* NiCuSb₂(02-21) surface (P-3m1), no spin: r²SCAN E_vac − EF 4.62 eV
* Nd₂Ni₂Al(0 1 3) surface (Immm), no spin: r²SCAN E_vac − EF 3.22 eV
* Zr₃ZnGa₃(2 0 -1) surface (C2/m): r²SCAN E_vac − EF 3.41 eV
* SrNi2Al9 (P6/mmm), (10-10) surface, no spin: r²SCAN E_vac − EF 3.56 eV
* Fe₂CoSi(1 1 2) surface (P4/nmm): r²SCAN E_vac − EF 4.70 eV
* kagome CoSn(20-21) surface, no spin: PBEsol E_vac − EF 4.64 eV
* Gd₈Al₇SiO₂₄(2 0 -3) surface (P-1): r²SCAN E_vac − EF 2.46 eV
* Ti2ReB2 (P4/mbm), (201) surface: r²SCAN E_vac − EF 4.52 eV